We ran r2SCAN meta-GGA on an In atom (bonded to 5 O; 3.00 Å from the defect) at interstitial H (charge +1; as a hydroxyl; nearest metals Zn at 2.4 Å, Ga at 2.5 Å, Zn at 2.7 Å, Zn at 2.7 Å and Zn at 2.7 Å) in amorphous In-Ga-Zn oxide (In:Ga:Zn = 1:1:4) (remark: such values missed their lab check, which had only other elements; a learned potential made the glass; includes a lasting rearrangement of the glass) and found that its ¹¹⁵In nuclear quadrupole coupling constant (C_Q) is -193 MHz and its η (EFG) is 0.30.
We ran harmonic transition-state theory on RPBE//rev-vdW-DF2 on the reaction SiIOCH3* → SiOCH3* + I* on Si-terminated NbSi2(10-12) (remark: the surface itself rearranges) and found that its log10 of the rate constant of the forward reaction in s⁻¹ at 200 °C is 13.0, its log10 of the rate constant of the forward reaction in s⁻¹ at 300 °C is 13.1 and its log10 of the rate constant of the forward reaction in s⁻¹ at 400 °C is 13.1.
When a substitutional F impurity at a lattice site 3.7 Å beneath the (110) surface of Cu is calculated with rev-vdW-DF2 (remark: this method missed its lab check on pure metals), the formation energy of substitutional F on the Cu site relative to HF(g) − 1/2 H2(g) and Cu(s) is 1.84 eV.
We ran ωB97M-V/SMD//B3LYP-D4 on the third transition state in the aqueous cleavage of the Si-Ge bond of Si(GeH3)(OH)2-GeH3 (a cluster model of SiGe) by water (helped by H3PO4) (3 further explicit waters, etchant at 1 mol/L, associative path; at this point: 2 H transfers) and found that its IAO net charge q(Si) of the central atom is 1.55 e and its leaving-germanium IAO charge is -0.13 e.
We ran PBEsol (partly with r2SCAN force constants) + T-matrix and Boltzmann transport on Al-site As in alpha-Al2O3 in No. 167 (1e20 neutral defects per cm³ at 300 K, in the relaxation time approximation) (remark: the same calculation in r2SCAN missed its lab check) and found that its frequency up to which the spectral thermal conductivity integrates to 50% of κ_lat is 3.9 THz and its phonon mean free path Λ corresponding to a normalized cumulative thermal conductivity of 50% is 44 nm.
We ran r2SCAN+rVV10 on the reaction Si-O + H2O → Si-OH + H-O of one molecule with one Si-O bond in MgSiO3 (amorphous) (reaction at Si in 4-fold O coordination, cleaving a representative 1.62 Å bond to O that is linked to 1 Si and 2 Mg at 98° and 130° to the cleaved bond) (remark: this method missed its lab check on reaction energies; a learned potential made the glass; other bonds change too; the search is unsure in glasses with a metal; the attacked bond doesn't fully break) and found that its ΔE_rxn (vs. free molecule + empty glass, negative = favourable) is 0.32 eV.
We ran r2SCAN-D4/SMD//B3LYP-D4 with 12 explicit outer waters on [In(H2O)6]³⁺ + NH3 ⇌ [In(NH3)(H2O)5]³⁺ + H2O in water (remark: the same calculation in ωB97M-V/SMD missed its lab check; the method's mean absolute error on like measurements is 1.9 log units) and found that its log stability constant (log₁₀ K) at 25 °C is 6.4.
We ran binary-encounter-Bethe (BEB) theory on Hartree-Fock orbitals with an ωB97M-V threshold on gaseous AlCl(NMe2) (name: chloro(dimethylamido)aluminium) (remark: not checked against measurements) and found that its maximum total electron-impact ionization cross section is 13.7 Å² and its peak position of the electron-impact ionization cross section is 70 eV.
When a free-standing (10-10) slab, 1.17 nm thick, of Ru in No. 194 (10-layer slab, Ru-terminated on both sides with an as-cut outer interlayer spacing of 0.78 Å, ordered N adlayer on the top surface at 8.7 atoms/nm²) is calculated with RPBE on rescaled r2SCAN geometries (remark: functionals differ widely on its moments), the DOS at EF per conductor atom is 1.22 states/(eV atom).
We ran ωB97M-V//PBE0-D3(BJ) on the gas-phase reaction CH3C(CH2)NH2 → CH3CCH + NH3 (remark: not checked against measurements) and found that its ΔH_298K of reaction is 133.2 kJ/mol.
We ran rev-vdW-DF2//r2SCAN+rVV10 on the reaction O-H* + Hf(NEtMe)4 → O-Hf(NEtMe)3* + HNEtMe (first ligand exchange) on hydroxylated wurtzite ZnO(10-10), with 3.0 terminal OH, 3.0 bridging OH and 3.0 H2O per nm² (1.34 nm² cell) (remark: r2SCAN+rVV10 missed its lab check on barriers; a barrierless path may exist) and found that its activation energy from the adsorbed state is 0.02 eV, its TS energy vs. separated reactants is -1.08 eV and its reverse activation energy from the adsorbed products is 0.19 eV.
When Sc+Nb co-substituted ZrO2 with the tetragonal P42/nmc structure (cation-site fractions: 6.25% Sc, 6.25% Nb) (zero stress, one Zr28Sc2Nb2O64 special quasirandom structure (SQS)) is calculated with DFT (PBEsol) (remark: not checked against measurements), the tr(ε∞)/3 is 5.63.
When C49 HfSi2 in Cmcm (r2SCAN structure, axes c < a < b) is calculated with r2SCAN meta-GGA, the (ρ₀λ)_a, constant mean free path is 20.2 ×10⁻¹⁶ Ω m², the ρ₀λ product along b (constant mean free path approximation) is 40.3 ×10⁻¹⁶ Ω m², the product of bulk resistivity and electron mean free path for current along c, with constant mean free path is 16.5 ×10⁻¹⁶ Ω m² and the resistivity times electron mean free path (same λ for all states, from the directional mean of the conductivity) is 22.2 ×10⁻¹⁶ Ω m².
When the reaction Mo((CH3)3CN)2(N(CH3)2)(NH2)* → Mo((CH3)3CN)2(N(CH3)2)(NH)* + H* on Mo/N-terminated β-Mo2N(001) is calculated with RPBE//rev-vdW-DF2 (remark: this method puts whole depositions too far uphill; the program warned about an electronic state), the reaction energy relative to isolated adsorbed species, without coadsorbate interactions is 0.38 eV.
When Al(acac)(CH₃)₂* on Al/Sc-terminated Al₃Sc(111) (acac: acetylacetonate) is calculated with optB88-vdW//rev-vdW-DF2 (remark: the same calculation in rev-vdW-DF2 missed its lab check), the E_ads (negative if bound) is -1.64 eV and the ΔEf [Al(s), CH4(g), H2O(g), H2(g) reference] is 2.67 eV.
When the gas-phase reaction AuMe(OH2) → AuMe + H2O is calculated with PBE0-D3(BJ) (remark: this method missed its lab check), the bond strength as the dissociation enthalpy at T = 298 K is 65.8 kJ/mol and the ΔrS(298 K, 1 bar) is 115 J/(mol K).
When the IrF6(a) + SiI3(a) → IrF5(a) + SiFI3(a) step at the silicon-terminated (011) plane of IrSi (indexed with b < a < c) is calculated with RPBE//rev-vdW-DF2 (remark: this method puts whole depositions too far uphill), the reaction energy relative to isolated adsorbed species, without coadsorbate interactions is -0.71 eV.
When H interstitial in amorphous In-Zn-O (In:Zn = 2:1) (defect charge -1, H bridging two In at 1.91 and 1.92 Å, H to nearest O 2.46 Å) is calculated with r2SCAN meta-GGA (remark: a learned potential made the glass; this method's wavenumbers just missed their lab check), the harmonic ν_max of H is 1321 cm⁻¹ and the q_Bader(H) is -0.42 e.
We ran r2SCAN+rVV10 on 12.5 cat.% Al + 6.25 cat.% Ge co-doped tetragonal ZrO2 (P42/nmc) with compensating O vacancies on 3.12% of O sites (zero stress, one Zr26Al4Ge2O62 special quasirandom structure (SQS)) (remark: the tetragonal cell is distorted, and is tetragonal only on average) and found that its volume per cation is 32.88 Å³.
We ran r2SCAN molecular dynamics on one impact of a neutral 25 eV Ar atom on MoS2 (monolayer) (incident along the normal, aimed at a point 0.1 Å from the highest Mo atom, on a line that passes 1.77 Å from S at the top and 1.80 Å from S at the top, slab at 0 K) (remark: not checked against measurements; one trajectory, not a mean) and found that its reflected Ar kinetic energy is 4.62 eV, its Ar energy retention on reflection is 18.5 %, its θf (scattered Ar, from normal) is 4 ° and its angle between the incident and final velocities of the scattered Ar is 176 °.
We ran r2SCAN meta-GGA on the Σ19 (532)[-111] symmetric tilt grain boundary in bcc Nb (remark: this method missed its lab check; may depend on the cell's size) and found that its GBE is 0.8 J m-2 and its interface excess volume per area is 0.07 Å.
We ran LAK on r2SCAN geometries on an O atom (bonded to 4 Zn; 3.71 Å from the defect) at an O vacancy holding one H (charge -1; as H on metal; the missing O was bonded to 3 In and 1 Zn; nearest metals In at 1.7 Å, In at 2.3 Å, In at 2.5 Å, In at 2.5 Å and Zn at 3.5 Å) in amorphous In-Zn-O with In:Zn = 1:1 (remark: such values missed their lab check; a learned potential made the glass; it may ionize in a larger cell; metals trap two of the electrons, and in HSE06 such forms are almost never as stable as charge +1; the sign means little, as η is near 1) and found that its ¹⁷O quadrupolar coupling constant C_Q is 2.18 MHz.
When gaseous SnOBr2 (name: dibromooxotin) is calculated with B2GP-PLYP-D3(BJ)//ωB97X-D3(BJ) (remark: not checked against measurements), the first vertical ionization energy is 10.13 eV, the adiabatic IE is 9.68 eV, the E(neutral) − E(anion) with both at the neutral equilibrium geometry is 1.75 eV, the EA_adiab is 2.75 eV and the vertical photodetachment energy of the anion is 4.08 eV.
When the reaction Mo(N(CH3)2)4* → Mo(CH3NCH2)(N(CH3)2)3* + H* on Mo(110) precovered with 24.0 B per nm² (1.75 nm² cell) is calculated with r2SCAN+rVV10//rev-vdW-DF2 (remark: the same calculation in rev-vdW-DF2 missed its lab check on clean surfaces' barriers; the search may have missed a lower arrangement of the layer), the Ea from the adsorbed reactant is 0.94 eV, the Ea of the reverse step, with the products adsorbed apart as the reference is 1.91 eV and the apparent activation barrier, referenced to the gas-phase reactant is -3.48 eV.
We ran ωB97M-V//ωB97X-D3(BJ) on the gas-phase dissociation InMe(vinyl)⁺ → In(vinyl) + CH3⁺ (remark: not checked against measurements) and found that its fragmentation energy at 0 K is 4.94 eV.
We ran rev-vdW-DF2 on SiF2CH3(ads) → CH3(ads) + SiF2(ads) on Mo5Si3(110) with Si termination (remark: not checked against measurements) and found that its reaction energy relative to isolated adsorbed species, without coadsorbate interactions is -0.04 eV.
We ran HSE06 hybrid DFT on N on O's site in amorphous In-Zn oxide (In:Zn = 5:1) (at an O site originally bonded to Zn at 2.04 Å, In at 2.27 Å, In at 2.32 Å, In at 2.43 Å, In at 2.53 Å, Fermi level at the conduction band minimum, against ½N2 and ½O2) (remark: a learned potential made the glass; not checked against measurements, and a related check on crystals missed; one site in one model) and found that its defect formation energy, q = +1 is 4.71 eV and its defect formation energy, q = -1 is 4.11 eV.
When a free pair of neutral sodium and rubidium atoms (lowest state identified, atoms colliding head-on, vs. initial relative kinetic energy) is calculated with scalar-relativistic CCSD(T) (remark: not checked against measurements), the r_min(E = 1000 eV) is 0.4728 Å and the r_min(E = 3000 eV) is 0.3087 Å.
When gaseous CHFBr2 (name: dibromofluoromethane) is calculated with ωB97X-D3(BJ), the charge on the C atom from Hirshfeld population analysis (HPA) is 0.04 e, the charge on the H atom from Hirshfeld population analysis (HPA) is 0.07 e, the charge on the F atom from Hirshfeld population analysis (HPA) is -0.08 e and the Hirshfeld net atomic charge on each bromine is -0.02 e.
We ran r2SCAN+rVV10 on La-doped wurtzite Al0.83Sc0.17N with La on 16.7% of cation sites (zero stress, one Al32Sc8La8N48 special quasirandom structure (SQS)) (remark: not checked against measurements) and found that its cell parameter a is 3.328 Å and its lattice constant c is 5.198 Å.
When the reaction Al(CH3CH(CH2)CH3)3Cl* → Al(CH3CH(CH2)CH3)2Cl* + CH3CH(CH2)CH3* on Al-terminated Al3Ta(110) is calculated with harmonic transition-state theory on optB88-vdW//rev-vdW-DF2 (remark: the same calculation in rev-vdW-DF2 missed its lab check on barriers; a pose with a barely broken bond is lower; an earlier saddle may be higher; only an estimate, as no saddle converged; further bonds break past the saddle), the log10 of the reverse rate coefficient in s⁻¹ per surface site at 300 °C, for unit coverages of the reacting species is 5.9.
When gaseous Mg(NH2)(NEtMe) (name: amido(ethylmethylamido)magnesium) is calculated with ωB97M-V//ωB97X-D3(BJ), the Mg 3s AO contribution to the excess-electron MO (optimized anion) is 52 %, the N 2s AO contribution to the excess-electron MO (optimized anion) is 6 %, the N 2p AO contribution to the excess-electron MO (optimized anion) is 5 %, the fraction of the excess-electron orbital not spanned by the occupied free-atom shells at the anion equilibrium geometry is 36 % and the root-mean-square (RMS) radius of the orbital occupied by the extra electron in the geometry-optimized anion is 2.7 Å.